CdSnGe2P3As (space group P1) / r²SCAN / D_calc: 4.910 g/cm^3 / average nearest-neighbor distance: 2.423 angstrom / unit-cell parameter a: 6.155 angstrom / b lattice parameter: 6.219 angstrom / lattice constant c: 6.291 angstrom / ⟨dNN⟩ (Sn site, 4-fold coordination): 2.677 angstrom
CaB2F8 (space group P-3m1) / r²SCAN+rVV10 / D_calc: 2.792 g/cm^3 / average nearest-neighbor distance: 1.477 angstrom / unit-cell parameter a: 5.610 angstrom / lattice constant c: 4.663 angstrom / ⟨dNN⟩ (Ca site, 6-fold coordination): 2.257 angstrom
Hf2ZrMoN2 (space group Amm2) / r²SCAN / D_calc: 10.82 g/cm^3 / average nearest-neighbor distance: 2.145 angstrom / unit-cell parameter a: 3.235 angstrom / b lattice parameter: 7.466 angstrom / lattice constant c: 7.273 angstrom / ⟨dNN⟩ (Zr site, 3-fold coordination): 2.227 angstrom
Hf2Pt2S3Se5 (space group Pm) / r²SCAN+rVV10 / D_calc: 7.660 g/cm^3 / average nearest-neighbor distance: 2.519 angstrom / unit-cell parameter a: 6.352 angstrom / b lattice parameter: 3.669 angstrom / lattice constant c: 11.52 angstrom / ∠(a, c) of the conventional cell: 90.04 °
Ti2BAs (space group Cmcm) / r²SCAN / D_calc: 5.259 g/cm^3 / average nearest-neighbor distance: 2.321 angstrom / unit-cell parameter a: 3.434 angstrom / b lattice parameter: 20.75 angstrom / lattice constant c: 3.217 angstrom / mean first-shell distance ⟨R⟩ for the Ti site: 2.513 angstrom
HfZr3S8 (space group P-4m2) / r²SCAN / D_calc: 4.744 g/cm^3 / average nearest-neighbor distance: 2.535 angstrom / unit-cell parameter a: 4.396 angstrom / lattice constant c: 12.84 angstrom / ⟨dNN⟩ (S site, 2-fold coordination): 2.535 angstrom
Sc2AlInTe6 (space group Cm) / rev-vdW-DF2 / D_calc: 5.463 g/cm^3 / average nearest-neighbor distance: 2.821 angstrom / b lattice parameter: 4.083 angstrom / lattice constant c: 7.392 angstrom / mean first-shell distance ⟨R⟩ for the Te site: 2.941 angstrom
CdScPS (space group R3m) / HSE06 / D_calc: 3.557 g/cm^3 / average nearest-neighbor distance: 2.505 angstrom / unit-cell parameter a: 4.178 angstrom / lattice constant c: 20.42 angstrom / ⟨dNN⟩ (Sc site, 4-fold coordination): 2.528 angstrom
IrCoIn2 (space group P4/mmm) / r²SCAN / D_calc: 12.42 g/cm^3 / average nearest-neighbor distance: 2.732 angstrom / unit-cell parameter a: 3.149 angstrom / lattice constant c: 6.480 angstrom / ⟨dNN⟩ (In site, 14-fold coordination): 2.937 angstrom
VW3S7Te (space group P3m1) / r²SCAN+D3(BJ) / D_calc: 7.088 g/cm^3 / average nearest-neighbor distance: 2.422 angstrom / unit-cell parameter a: 3.211 angstrom / lattice constant c: 25.04 angstrom / ⟨dNN⟩ (V site, 6-fold coordination): 2.364 angstrom
Sc2InO (space group R-3m) / r²SCAN / D_calc: 5.438 g/cm^3 / average nearest-neighbor distance: 2.448 angstrom / unit-cell parameter a: 3.284 angstrom / lattice constant c: 21.66 angstrom / ⟨dNN⟩ (O site, 6-fold coordination): 2.240 angstrom
LaFe2Zn2C (space group P4/mmm) / r²SCAN / D_calc: 7.159 g/cm^3 / average nearest-neighbor distance: 2.316 angstrom / unit-cell parameter a: 3.983 angstrom / lattice constant c: 5.751 angstrom / ⟨dNN⟩ (Fe site, 2-fold coordination): 1.992 angstrom
Ca6In2O (space group Fm-3m), ε_biax = -1% in the (110) plane / r²SCAN / D_calc: 3.318 g/cm^3 / average nearest-neighbor distance: 2.642 angstrom / minimum first-shell distance around Ca: 2.394 angstrom / longest Ca bond length in the first coordination shell: 2.405 angstrom / ε⊥ (normal to the (110) plane): 0.616 %
Pb2BiNbO6 (space group R3) / r²SCAN+rVV10 / D_calc: 8.596 g/cm^3 / average nearest-neighbor distance: 2.123 angstrom / unit-cell parameter a: 5.940 angstrom / lattice constant c: 15.41 angstrom / ⟨dNN⟩ (Pb site, 3-fold coordination): 2.418 angstrom
AlCoAg14 (space group Cmmm) / GGA-PBEsol / D_calc: 10.23 g/cm^3 / average nearest-neighbor distance: 2.808 angstrom / unit-cell parameter a: 5.682 angstrom / b lattice parameter: 16.03 angstrom / lattice constant c: 5.688 angstrom / ⟨dNN⟩ (Al site, 12-fold coordination): 2.819 angstrom
Mg2ZnTe3 (space group Immm) / r²SCAN / D_calc: 5.398 g/cm^3 / average nearest-neighbor distance: 2.914 angstrom / unit-cell parameter a: 4.154 angstrom / b lattice parameter: 5.889 angstrom / lattice constant c: 12.49 angstrom / ⟨dNN⟩ (Mg site, 6-fold coordination): 2.961 angstrom
Au2Co2TeO6 (space group C2/m) / r²SCAN / D_calc: 8.004 g/cm^3 / average nearest-neighbor distance: 1.987 angstrom / unit-cell parameter a: 5.348 angstrom / b lattice parameter: 9.277 angstrom
AuPb4P2 (space group C2/m) / r²SCAN / D_calc: 9.188 g/cm^3 / average nearest-neighbor distance: 2.740 angstrom / unit-cell parameter a: 15.42 angstrom / b lattice parameter: 3.972 angstrom / lattice constant c: 6.959 angstrom / ∠(a, c) of the conventional cell: 112.7 °
Ta2WRu4Co (space group C2/m) / r²SCAN / D_calc: 14.43 g/cm^3 / average nearest-neighbor distance: 2.710 angstrom / unit-cell parameter a: 7.514 angstrom / b lattice parameter: 7.871 angstrom / lattice constant c: 5.421 angstrom / ∠(a, c) of the conventional cell: 133.6 °
ScMn2Ga5 (space group I4/mmm), AFM, alternating (100) planes / GGA-PBEsol / D_calc: 7.022 g/cm^3 / average nearest-neighbor distance: 2.593 angstrom
C14H18Br2At2N2 (space group P-1) / r²SCAN / D_calc: 2.614 g/cm^3 / average nearest-neighbor distance: 1.297 angstrom / lattice constant c: 8.797 angstrom
Ba2MgSeO6 (space group Fm-3m), ε_biax = +2.4% in the (001) plane / r²SCAN / D_calc: 6.076 g/cm^3 / average nearest-neighbor distance: 2.059 angstrom / minimum first-shell distance around Mg: 2.065 angstrom / longest Mg bond length in the first coordination shell: 2.232 angstrom / ε⊥ (normal to the (001) plane): -2.142 %
Li2CdIn (space group F-43m) / r²SCAN / D_calc: 5.285 g/cm^3 / average nearest-neighbor distance: 2.908 angstrom / unit-cell parameter a: 6.717 angstrom / ⟨dNN⟩ (Cd site, 8-fold coordination): 2.908 angstrom
TlIH6 (space group R-3m) / GGA-PBEsol / D_calc: 6.064 g/cm^3 / average nearest-neighbor distance: 1.413 angstrom / unit-cell parameter a: 4.037 angstrom / lattice constant c: 19.63 angstrom / mean first-shell distance ⟨R⟩ for the H site: 1.043 angstrom